Simulation summary

Calculations on Cu₅Zn₄In [#123] with r²SCAN+SOC (remark: doubtful: it includes the strain energy of another functional's geometry) yield a formation energy of -0.06 eV atom⁻¹. Calculations on Hf₂SnSe₆ [#148] with rev-vdW-DF2 yield a formation energy of -0.96 eV atom⁻¹. Calculations on 1T-NbSe₂ [#164] with r²SCAN+D3(BJ) yield a formation energy of -0.96 eV atom⁻¹. With PET-OMAD-S (machine-learned potential), we obtain for ordered In₀.₅Al₀.₂₅Ga₀.₂₅Te [#8] a formation energy of -0.28 eV atom⁻¹. Calculations on Ca3Au2Mg2Sb4 [P-3m1] with DFT-r2SCAN yield a formation energy of -0.90 eV atom⁻¹. Calculations on Zr₃SiO [#63] with SCAN+rVV10 (remark: doubtful: it includes the strain energy of another functional's geometry) yield a formation energy of -1.69 eV atom⁻¹. With DFT-r2SCAN, we obtain for C₅FeSe₅ [#15] (remark: doubtful: it includes the strain energy of another functional's geometry) a formation energy of 0.97 eV atom⁻¹. Calculations on Ti₄RuAu [#123] with PET-OMat-S (machine-learned potential) yield a formation energy of -0.43 eV atom⁻¹. Calculations on Ga4NPAs2 [C2] with DFT-PBEsol yield a formation energy of -0.22 eV atom⁻¹. Calculations on HfTa₃C₃Si [#160] with DFT-HSE06 yield a formation energy of -0.69 eV atom⁻¹. Calculations on MgCdZnSe₃ [#186] with MACE-MPA-0 (machine-learned potential) yield a formation energy of -0.86 eV atom⁻¹. Calculations on NiCuIn₂ [#187] with DFT-HSE06 yield a formation energy of 0.08 eV atom⁻¹. Calculations on SrMgPd₄Sn₂ [#166] with SevenNet-l3i5 (machine-learned potential) yield a formation energy of -0.70 eV atom⁻¹. With rev-vdW-DF2, we obtain for Si₈H₁₉AlCl₂N₂ [#4] (remark: doubtful: it includes the strain energy of another functional's geometry) a formation energy of -0.22 eV atom⁻¹. Calculations on WHfS₂Te₂ [#164] with HSE06+D3(BJ) (remark: doubtful: it includes the strain energy of another functional's geometry) yield a formation energy of -0.68 eV atom⁻¹. With DFT-r2SCAN, we obtain for In₂Ga₂Sn₃ [#2] a formation energy of 0.11 eV atom⁻¹. With optPBE-vdW, we obtain for InSb₄Te₇ [#164] a formation energy of -0.15 eV atom⁻¹. Calculations on CuSO₄ [#15] with WC (remark: doubtful: it includes the strain energy of another functional's geometry) yield a formation energy of -1.09 eV atom⁻¹. In experiments on CuSO4 (orthorhombic, Pnma), the formation enthalpy is -769.9 kJ/mol (298 K). Calculations on SrIrO3 [Imma] with DFT-PBEsol yield a formation energy of -1.68 eV atom⁻¹. With AM05, we obtain for Zr₃Nb₃Ir₂ [#25] (remark: doubtful: it includes the strain energy of another functional's geometry) a formation energy of -0.41 eV atom⁻¹. With DFT-PBEsol, we obtain for SrBaZr2O6 [P4/mmm] a formation energy of -3.39 eV atom⁻¹. With MS-B86bl, we obtain for In8P3Sb5 [Cm] (Cm order with 46% unlike pairs) (remark: doubtful: it includes the strain energy of another functional's geometry) a formation energy of -0.10 eV atom⁻¹. Calculations on K2NbRuO6 [Fm-3m] with DFT-PBEsol yield a formation energy of -1.98 eV atom⁻¹. With rev-vdW-DF2, we obtain for ordered Ge₀.₈₇₅Si₀.₁₂₅C [#160] a formation energy of 0.76 eV atom⁻¹. Calculations on LaAgSb [#194] with PET-OMat-S (machine-learned potential) yield a formation energy of -0.78 eV atom⁻¹. Calculations on Mo3PtS4Te4 [P2/m] with DFT (LDA) (remark: doubtful: it includes the strain energy of another functional's geometry) yield a formation energy of -0.36 eV atom⁻¹. With TM, we obtain for TiTaS₂Se₂ [#12] (remark: doubtful: it includes the strain energy of another functional's geometry) a formation energy of -1.14 eV atom⁻¹. Calculations on Zr₂AuAg [#51] with MS-PBEl (remark: doubtful: it includes the strain energy of another functional's geometry) yield a formation energy of -0.42 eV atom⁻¹. Calculations on AuSi₆F₅ [#63] with PET-MAD-S 1.6+D3(BJ) (machine-learned potential) yield a formation energy of -1.06 eV atom⁻¹. Calculations on VReNbS₆ [#8] with r²SCAN+D3(BJ) (remark: doubtful: it includes the strain energy of another functional's geometry) yield a formation energy of -1.06 eV atom⁻¹. Calculations on TiMnIrGe [#216] with MACE-MPA-0+D3(BJ) (machine-learned potential) yield a formation energy of -0.54 eV atom⁻¹. Calculations on Au₄In₃Sb₃ [#156] with OFR2 (remark: doubtful: it includes the strain energy of another functional's geometry) yield a formation energy of -0.12 eV atom⁻¹.